crystal, symmetry, system, functional, result
La₈Sb₅Te, No. 82, -, PBEsol, N(E) within ~0.4 eV of EF 0.913 states/eV per atom
ordered Zr₀.₅Ti₀.₅N, No. 164, -, HISS, N(E) within ~0.4 eV of EF 0.291 states/eV per atom
IrCo2Ag, R-3m, "(11-20) surface, 4.0 Å film", r²SCAN, net magnetization 0.97 μB/atom
Ga3Al2PAs4, Cm, "(010) surface, 4.0 Å film", HISS+SOC, conduction band minimum below the vacuum level 3.49 eV